Formula  Space group  Theory  Remark  Result
CaMgFeTe3  P21/m  r²SCAN  -  volume 31 Å³/atom
HfTi2Ge3F18  P-1  r²SCAN  -  volume 18 Å³/atom
MoFe2Ru3  #166  r²SCAN  -  net moment 0.5 μB/atom
TiIn2C  #129  r²SCAN  -  net moment 0.0 μB/atom
Cr5B2  #65  r²SCAN  -  net moment 0.0 μB/atom
Fr3KPt2BiSb3  #31  r²SCAN+rVV10  -  bulk modulus 18 GPa
Al2BiSb  #122  r²SCAN+rVV10  -  density 5.24 g/cm³; energy above competing phases 14 meV/atom; cohesive energy 3.31 eV/atom
RbBC8  #189  r²SCAN+rVV10  -  shear modulus 64 GPa; Young's modulus 155 GPa
K7Mg3Os2Nb2O12F9  #129  r²SCAN+rVV10  -  net moment 0.0 μB/atom
Na3AcBi2Se4S2  C2/m  r²SCAN  -  calculated least direct gap 2.60 eV
Cs2NiFeO4  #2  r²SCAN+U  -  largest atomic moment 3.62 μB; magnetisation 0.00 T; lead of parallel spins over the best other order -358 meV per magnetic atom
CoAl2Se4  #33  r²SCAN+rVV10  -  volume 24 Å³/atom
V2Sn  I4/mmm  r²SCAN  -  bulk modulus 115 GPa
YGa3Ge  #11  r²SCAN  -  energy of formation -0.4 eV/atom
TmCrGe  #187  r²SCAN  4f moments left out  net moment 0.0 μB/atom
CuHfWS4  #44  r²SCAN  -  density 7.11 g/cm³; energy above competing phases 125 meV/atom; cohesive energy 5.33 eV/atom; states at Fermi level 0.07 per eV per atom